Simulation summary

Within MACE-MPA-0 (machine-learned potential), Cd1 O6 Pb1 Te2 (Pm) is found to have a heat of formation of -1.20 eV per atom. Within MACE-MPA-0 (machine-learned potential), Al2 In1 O6 Sc1 (P2_1/c) is found to have a heat of formation of -2.75 eV per atom.